Computed values

DFT-r2SCAN run on amorphous Cu50Zr50 with one Cu atom replaced by Ti, averaged over sites (remark: a learned potential made the glass) finished: atomic magnetic moment of Ti = 0.2 μ_B, shortest interatomic distance from Ti = 2.50 Å